Calculated properties

- HfTiTeSe3, sheet: LDA (remark: doubtful: it includes the strain energy of another functional's geometry) E$_{mix}$ (reference: HfTiSe$_{4}$ and HfTiTe$_{4}$ sheets of the same type) 1.075 meV per atom